Simulation summary

DFT (PBEsol) run on CaZrN2 [R-3m], at 8 GPa finished: lowest zone-center optical phonon frequency (negative if imaginary) = 170.2 1/cm